Calculated properties

methylated amorphous SiO2 (a model of SiOCH), with 2.8 Si-CH3 and 1.4 OH per nm², reaction O-H* + Si(NCO)4 → O-Si(NCO)3* + HNCO at a full inhibitor layer of (dimethylamino)trimethylsilane (bound by SiMe3(NMe2) + H* → SiC3H9* + C2H7N; 0.7 per nm²), 1.45 nm² cell
functional: r2SCAN+rVV10
remark: one patch of a glass that a learned potential made; the slab may have a lower form
transition-state Bader charge of the reacting O atom: -1.58 e
transition-state Bader charge of the reacting H atom: 0.64 e
transition-state Bader charge of the reacting Si atom: 3.30 e
transition-state Bader charge of the reacting N atom: -1.60 e